aragonite-type BEuO$_3$ / r2SCAN meta-GGA / net magnetic moment μ 1.2 μB/atom
NaCrF3 perovskite (P-1) / r²SCAN+U / density ρ 3.45 g cm⁻³ / E$_{hull}$ (compound itself excluded from the hull) 60 meV/atom
NiSSe (P2$_1$3, No. 198) / r2SCAN meta-GGA / net magnetic moment μ 0.0 μB/atom
AlB2 (R3m) / DFT (PBE) / net magnetic moment μ 0.0 μB/atom
CdF$_6$Pb$_2$ (Immm, No. 71) / HSE06 hybrid DFT / calculated band gap E$_g$ 5.2 eV
AgAsO$_6$Te (P312, No. 149) / r2SCAN meta-GGA / calculated band gap E$_g$ 0.9 eV
Cr$_2$MgO$_6$V (R3, No. 146) / DFT (PBE) / calculated band gap E$_g$ 0.0 eV
Sr5Cr4O9 (Cmmm) / r2SCAN meta-GGA / volume per atom 14 Å³ per atom